{"compound": "MgZnO2", "space_group": "P3m1", "system": "neutral F interstitial, 36-atom cell", "method": "PBEsol", "maximum atomic displacement in the host lattice [Å]": 0.195}
{"compound": "CuAu-ordered AlAs2Ga", "system": "neutral copper in an interstitial position, 32 atoms per supercell", "method": "PBE", "maximum atomic displacement in the host lattice [Å]": 0.084}
{"compound": "orthorhombic GdScSi2", "space_group": "Amm2", "system": "neutral vacant silicon site (site 1 of 2), 28 atoms per supercell", "method": "PBE", "maximum atomic displacement in the host lattice [Å]": 0.161}
{"compound": "trigonal MoS7SeW3", "space_group": "P3m1", "system": "neutral selenium self-interstitial, 48 atoms per supercell", "method": "PBE+D3(BJ)", "maximum atomic displacement in the host lattice [Å]": 1.490}
{"compound": "orthorhombic Al4GeS10Si", "space_group": "Pmn21", "system": "neutral sulfur self-interstitial, 32 atoms per supercell", "method": "PBE", "maximum atomic displacement in the host lattice [Å]": 0.786}
{"compound": "tetragonal Al3CuNiPt", "space_group": "P4mm", "system": "neutral nickel antisite on the copper site, 24 atoms per supercell", "method": "r²SCAN", "maximum atomic displacement in the host lattice [Å]": 0.062}
{"compound": "MoPO5", "space_group": "P4/n", "system": "neutral P-on-Mo antisite, 28-atom cell", "method": "PBEsol", "maximum atomic displacement in the host lattice [Å]": 0.300}
{"compound": "trigonal HgMgTe3Zn", "space_group": "P3m1", "system": "neutral copper in an interstitial position, 24 atoms per supercell", "method": "PBEsol", "maximum atomic displacement in the host lattice [Å]": 0.925}
{"compound": "NbVO5", "space_group": "Cc", "system": "neutral O vacancy (site 1 of 5), 28-atom cell", "method": "PBE", "maximum atomic displacement in the host lattice [Å]": 0.496}
{"compound": "monoclinic HfO8Ta2Zr", "space_group": "Pm", "system": "neutral oxygen self-interstitial, 24 atoms per supercell", "method": "r²SCAN", "maximum atomic displacement in the host lattice [Å]": 0.268}
{"compound": "trigonal AlIn2N3", "space_group": "P3m1", "system": "neutral oxygen in an interstitial position, 24 atoms per supercell", "method": "r²SCAN", "maximum atomic displacement in the host lattice [Å]": 0.644}
{"compound": "rhombohedral S7Sn4Te", "space_group": "R3m", "system": "neutral tin self-interstitial, 24 atoms per supercell", "method": "PBEsol", "maximum atomic displacement in the host lattice [Å]": 0.156}
{"compound": "rhombohedral Hf3N5Zr2", "space_group": "R-3m", "system": "neutral oxygen in an interstitial position, 40 atoms per supercell", "method": "r²SCAN", "maximum atomic displacement in the host lattice [Å]": 0.273}
{"compound": "WMoS4", "space_group": "P-6m2", "system": "neutral W interstitial, 24-atom cell", "method": "PBE+D3(BJ)", "maximum atomic displacement in the host lattice [Å]": 3.016}
{"compound": "ε-zirconium dihydride", "system": "neutral boron in an interstitial position, 24 atoms per supercell", "method": "r²SCAN", "maximum atomic displacement in the host lattice [Å]": 0.111}
{"compound": "hexagonal close-packed ruthenium", "system": "neutral carbon in an interstitial position, 36 atoms per supercell", "method": "PBEsol", "maximum atomic displacement in the host lattice [Å]": 0.100}
{"compound": "tetragonal SSe2TeZn4", "space_group": "P-42m", "system": "neutral zinc self-interstitial, 32 atoms per supercell", "method": "PBEsol", "maximum atomic displacement in the host lattice [Å]": 0.131}
{"compound": "Ga4P3N", "space_group": "P-43m", "system": "neutral Cu interstitial, 32-atom cell", "method": "PBE", "maximum atomic displacement in the host lattice [Å]": 0.148}
{"compound": "trigonal AlGaP2", "space_group": "P3m1", "system": "neutral hydrogen in an interstitial position, 36 atoms per supercell", "method": "PBEsol", "maximum atomic displacement in the host lattice [Å]": 0.496}
{"compound": "rhombohedral GaIn4Sb5", "space_group": "R3m", "system": "neutral antimony self-interstitial, 30 atoms per supercell", "method": "PBEsol", "maximum atomic displacement in the host lattice [Å]": 1.556}
{"compound": "tetragonal silver(II) oxide", "space_group": "P42/mmc", "system": "neutral hydrogen in an interstitial position, 32 atoms per supercell", "method": "PBE", "maximum atomic displacement in the host lattice [Å]": 0.454}
{"compound": "rhombohedral carbon", "space_group": "R-3m", "system": "neutral lithium in an interstitial position, 36 atoms per supercell", "method": "rVV10", "maximum atomic displacement in the host lattice [Å]": 0.073}
{"compound": "orthorhombic Ge3Si5", "space_group": "Amm2", "system": "neutral silicon self-interstitial, +4.5% biaxial strain in the (001) plane, 32-atom supercell", "method": "PBEsol", "maximum atomic displacement in the host lattice [Å]": 0.093}
{"compound": "ZrTiN2", "space_group": "P3m1", "system": "neutral N interstitial, 36-atom cell", "method": "r²SCAN", "maximum atomic displacement in the host lattice [Å]": 0.651}
{"compound": "tetragonal gallium arsenide", "space_group": "I-4m2", "system": "neutral arsenic self-interstitial, -3% biaxial strain in the (001) plane, 32-atom supercell", "method": "PBEsol", "maximum atomic displacement in the host lattice [Å]": 0.908}
{"compound": "rock-salt CsF", "space_group": "Fm-3m", "system": "neutral H interstitial, 32-atom cell", "method": "PBEsol", "maximum atomic displacement in the host lattice [Å]": 0.970}
{"compound": "In3GaP2As2", "space_group": "Pm", "system": "neutral P interstitial, 32-atom cell", "method": "PBEsol", "maximum atomic displacement in the host lattice [Å]": 1.143}
{"compound": "rhombohedral CGeSiSn", "space_group": "R3m", "system": "neutral tin antisite on the silicon site, 28 atoms per supercell", "method": "PBEsol", "maximum atomic displacement in the host lattice [Å]": 0.223}
{"compound": "hexagonal Mo3N4W", "space_group": "P-6m2", "system": "neutral nitrogen self-interstitial, 32 atoms per supercell", "method": "r²SCAN", "maximum atomic displacement in the host lattice [Å]": 0.490}
{"compound": "monoclinic yttrium niobate", "space_group": "P21", "system": "neutral lithium in an interstitial position, 24 atoms per supercell", "method": "r²SCAN", "maximum atomic displacement in the host lattice [Å]": 0.156}
{"compound": "beta-Si3N4", "space_group": "P63/m", "system": "neutral H interstitial, 28-atom cell", "method": "PBEsol", "maximum atomic displacement in the host lattice [Å]": 0.245}
{"compound": "ilmenite-type MnSnO3", "space_group": "R-3", "system": "neutral Mn interstitial, 40-atom cell", "method": "PBE", "maximum atomic displacement in the host lattice [Å]": 0.667}